First-principles data

amorphous SiO2 surface at a coverage of 4.1 Si-CH3 groups per nm², C atom (in C11H20O2; bonded to 3 H and C; one of 6 alike) of reacted 2,2,6,6-tetramethyl-3,5-heptanedione (enol) (turned into C12H23O2 (with CH3 from the slab, on Si)), coverage 0.34 per nm² by HSE06 ΔSCF on r2SCAN+rVV10 geometries (remark: not checked against measurements; one small patch, and a learned potential made the glass; other products may be lower) -> core-level C 1s binding-energy shift (relative to C bonded to 3 H and C in gaseous Hthd, 1.54 Å from its heavy neighbour) -1.09 eV
clean Ir(111) surface, C atom (bonded to 3 H and C; one of 2 alike) of intact adsorbed AlMe2(OiPr), coverage 0.98 per nm² by r2SCAN ΔSCF on r2SCAN+rVV10 geometries (remark: not checked against measurements; partly dissociated, with a bond stretched by over 18%) -> core-level C 1s binding-energy shift (relative to C bonded to 3 H and C in gaseous AlMe2(OiPr), after adding the adsorbate-free surface's work function) -0.42 eV, initial-state part of the C 1s shift (relative to C bonded to 3 H and C in gaseous AlMe2(OiPr), after adding the adsorbate-free surface's work function) 1.36 eV, final-state (screening) part of the C 1s shift (relative to C bonded to 3 H and C in gaseous AlMe2(OiPr), after adding the adsorbate-free surface's work function) -1.78 eV
amorphous HfO2 with 6.7 OH per nm², C atom (bonded to 3 H and O; one of 4 alike) of intact adsorbed Hf(OMe)4, coverage 0.84 per nm² by r2SCAN ΔSCF on r2SCAN+rVV10 geometries (remark: not checked against measurements; one small patch, and a learned potential made the glass) -> C 1s ΔBE vs. C bonded to 3 H and O in Hf(OMe)4 gas -1.32 eV, initial-state part of the C 1s shift (relative to C bonded to 3 H and O in gaseous Hf(OMe)4) -0.01 eV, final-state (screening) part of the C 1s shift (relative to C bonded to 3 H and O in gaseous Hf(OMe)4) -1.31 eV
clean Co(0001) surface, C atom (bonded to 3 H and Si; one of 3 alike) of intact adsorbed SiMe3(NMe2), coverage 1.19 per nm² by r2SCAN ΔSCF on r2SCAN+rVV10 geometries (remark: not checked against measurements; the hole is probably overscreened in this small cell) -> shift in carbon 1s binding energy, after adding the work function of the surface without adsorbate, from that of C bonded to 3 H and one Si in N,N-dimethyltrimethylsilylamine vapour -0.62 eV, ΔBE_final(C 1s) (screening term, vs C bonded to 3 H and Si in gas-phase Me3SiNMe2, adsorbate-free surface WF added) -2.11 eV
bare Mo(110), C atom (bonded to H and 2 C, and to Mo of the surface; C-C 1.44 to 1.46 Å, C-surface Mo 2.20 Å; one of 3 alike) of intact adsorbed PhSH, coverage 0.89 per nm² by PBEsol ΔSCF on r2SCAN+rVV10 geometries (remark: not checked against measurements; at best metastable, as a reacted form is lower) -> core-level C 1s binding-energy shift (relative to C bonded to H and 2 C in gaseous PhSH, 1.39 and 1.39 Å from its heavy neighbours, after adding the adsorbate-free surface's work function) -1.52 eV
Ru(0001)-(2×2) with 0.25 ML of O in hcp sites, C atom (in C14H17Ru; bonded to H, 2 C and Ru; one of 7 alike) of the adsorbed product of the step Ru(EtCp)2 → C14H17Ru* + H* (Ru(EtCp)2 dissociates at a C-H bond of an ethyl's CH3), coverage 0.99 per nm² by RPBE ΔSCF on r2SCAN+rVV10 geometries (remark: not checked against measurements; the product may have lower forms) -> carbon 1s core-electron binding energy plus the adsorbate-free surface's work function, relative to C bonded to H, 2 C and Ru in gas-phase bis(ethylcyclopentadienyl)ruthenium(II) (1.43, 1.43 and 2.18 Å from its heavy neighbours) -0.30 eV
bare MgO(100), C atom (in C2H6N; bonded to 3 H and N; one of 2 alike) of the adsorbed product of the step SiMe3(NMe2) → SiMe3* + NMe2*, coverage 0.71 per nm² by r2SCAN ΔSCF on r2SCAN+rVV10 geometries (remark: not checked against measurements; the product may have lower forms) -> C 1s core-level shift (CLS) from the C site with 3 H and one N as nearest neighbors in an isolated DMATMS molecule -2.23 eV, initial-state C 1s binding-energy shift vs. C bound to 3 H and N in gas-phase (dimethylamino)trimethylsilane (DMATMS) -1.10 eV, final-state component of the C 1s CLS vs C bonded to 3 H and N in Me3SiNMe2(g) -1.13 eV
SiO2 on the polar faces of 4H-SiC (model 3), C atom (bonded to 1 F at 1.43 Å and 3 Si at 1.89 Å; bonded to the added F; 0.8 Å into the 4H-SiC from the interface at the C face (000-1) of 4H-SiC) at a C dangling bond (backed by three Si) with added F (charge 0; at the interface at the C face (000-1) of 4H-SiC) in a stack by r2SCAN ΔSCF on HSE06 geometries (remark: atoms' shifts narrowly missed their lab check; one small model of the interface) -> XPS binding-energy shift of C 1s from the same atom's defect-free value 1.76 eV
adsorbate-free Si(100) with buckled Si-Si dimers in a p(2×2) arrangement, C atom (in C2H5O; bonded to 2 H, O and C) of reacted Si(OEt)4 (split into C6H15O3Si (on Si) and C2H5O (on Si)), coverage 0.85 per nm² by PBEsol ΔSCF on r2SCAN+rVV10 geometries (remark: not checked against measurements; other products may be lower) -> core-level C 1s binding-energy shift (relative to C bonded to 2 H, O and C in gaseous Si(OEt)4) -0.51 eV
clean β-Ga2O3(010) surface, C atom (in C3H9Si; bonded to 3 H and Si; one of 3 alike) of the adsorbed product of the step SiMe3(NMe2) → SiMe3* + NMe2*, coverage 0.73 per nm² by PBEsol ΔSCF on r2SCAN+rVV10 geometries (remark: not checked against measurements; the surface is metastable, as it has a lower form; the product may have lower forms) -> C 1s core-level shift (CLS) from the C site with 3 H and one Si as nearest neighbors in an isolated DMATMS molecule 0.15 eV
clean NiSi(010) surface (indexed in Pnma with b as the shortest axis), C atom (bonded to 3 H and S) of intact adsorbed MeSH, coverage 0.89 per nm² by PBEsol ΔSCF on r2SCAN+rVV10 geometries (remark: not checked against measurements; the thin slab distorts; the surface is metastable, as it has a lower form; at best metastable, as a reacted form is lower) -> core-level C 1s binding-energy shift (relative to C bonded to 3 H and S in gaseous MeSH, after adding the adsorbate-free surface's work function) -1.49 eV
amorphous Al2O3 with 7.2 OH per nm², C atom (bonded to 2 H and 2 C; one of 2 alike) of intact adsorbed BuNH2, coverage 0.90 per nm² by PBEsol ΔSCF on r2SCAN+rVV10 geometries (remark: not checked against measurements; one small patch, and a learned potential made the glass; the surface is metastable, as it has a lower form) -> core-level C 1s binding-energy shift (relative to C bonded to 2 H and 2 C in gaseous BuNH2, 1.52 and 1.52 Å from its heavy neighbours) -0.29 eV
NiAl(110) (clean surface), C atom (bonded to 2 H, O and C; one of 4 alike) of intact adsorbed Si(OEt)4, coverage 1.08 per nm² by PBEsol ΔSCF on r2SCAN+rVV10 geometries (remark: not checked against measurements; partly dissociated, with a bond stretched by over 18%; the hole is probably overscreened in this small cell) -> core-level C 1s binding-energy shift (relative to C bonded to 2 H, O and C in gaseous Si(OEt)4, after adding the adsorbate-free surface's work function) -0.44 eV
TiN(100) (clean surface), C atom (bonded to 3 H and C; one of 2 alike) of intact adsorbed tricarbonyl(2,3-dimethylbutadiene)ruthenium, coverage 0.86 per nm² by PBEsol ΔSCF on r2SCAN+rVV10 geometries (remark: not checked against measurements; the hole is probably overscreened in this small cell; a charge-transfer final state, so the main line may lie higher) -> core-level C 1s binding-energy shift (relative to C bonded to 3 H and C in gaseous Ru(dmbd)(CO)3, after adding the adsorbate-free surface's work function) -2.25 eV
clean Rh(111) surface, C atom (bonded to 3 H and C; one of 2 alike) of intact adsorbed Ru(EtCp)2, coverage 1.01 per nm² by r2SCAN ΔSCF on r2SCAN+rVV10 geometries (remark: not checked against measurements; partly dissociated, with a bond stretched by over 18%) -> core-level C 1s binding-energy shift (relative to C bonded to 3 H and C in gaseous Ru(EtCp)2, after adding the adsorbate-free surface's work function) -0.79 eV, initial-state part of the C 1s shift (relative to C bonded to 3 H and C in gaseous Ru(EtCp)2, after adding the adsorbate-free surface's work function) 1.26 eV, final-state (screening) part of the C 1s shift (relative to C bonded to 3 H and C in gaseous Ru(EtCp)2, after adding the adsorbate-free surface's work function) -2.05 eV
C (No. 227), substitutional tungsten, charge +2, atom: C with 3 C at 1.47 to 1.63 Å and 1 W at 1.82 Å, 1.8 Å from the defect by HSE06 ΔSCF on r2SCAN geometries (remark: such values missed their lab check) -> C 1s binding energy shift with respect to the pristine bulk 1.18 eV
clean C54-TiSi2(001), C atom (in C2H6In; bonded to 3 H and In) of reacted InMe3 (split into C2H6In (on Si and Ti) and CH3 (on Si)), coverage 0.64 per nm² by r2SCAN ΔSCF on r2SCAN+rVV10 geometries (remark: not checked against measurements; the thin slab distorts; the surface is metastable, as it has a lower form; other products may be lower) -> ΔEB(C 1s) relative to gas-phase TMIn (C bound to 3 H and In), with Φ of the adsorbate-free surface added to the adsorbate's EB -1.47 eV, initial-state part of the C 1s shift (relative to C bonded to 3 H and In in gaseous InMe3, after adding the adsorbate-free surface's work function) 0.53 eV, final-state (screening) part of the C 1s shift (relative to C bonded to 3 H and In in gaseous InMe3, after adding the adsorbate-free surface's work function) -2.00 eV
clean W(110) surface, C atom (bonded to O and 2 C, and to W of the surface) of intact adsorbed acetylacetone (enol), coverage 0.88 per nm² by RPBE ΔSCF on r2SCAN+rVV10 geometries (remark: not checked against measurements) -> core-level C 1s binding-energy shift (relative to C bonded to O and 2 C in gaseous Hacac, 1.25, 1.43 and 1.50 Å from its heavy neighbours, after adding the adsorbate-free surface's work function) -1.98 eV
β-Si3N4 (0001) facet functionalized with NH2 at 6.0/nm² and NH at 6.0/nm², C atom (in CH3; bonded to 3 H, and to N of the surface) of reacted CH2 (turned into CH3 (with H from the slab, on N)), coverage 0.67 per nm² by r2SCAN ΔSCF on r2SCAN+rVV10 geometries (remark: not checked against measurements; other products may be lower) -> ΔEB(C 1s) relative to C bound to 4 H in CH4(g) -0.98 eV, initial-state component of the C 1s binding energy shift with respect to C coordinated by 4 H atoms in gaseous CH4 0.68 eV, C 1s final-state shift (screening part only) vs. C bonded to 4 H in CH4(g) -1.66 eV
Si0.5Ge0.5(100)-2×1 with 1 ML of H (one on every dimer atom), C atom (in C9H24HfN3; bonded to 3 H and N; one of 3 alike) of the adsorbed product of the step Si-H* + Hf(NEtMe)4 → Si-Hf(NEtMe)3* + HNEtMe, coverage 0.82 per nm² by HSE06 ΔSCF on r2SCAN+rVV10 geometries (remark: not checked against measurements; one random arrangement of the alloy; the product may have lower forms) -> C 1s BE shift with respect to C attached to 3 H and one N in gas-phase tetrakis(ethylmethylamino)hafnium -0.46 eV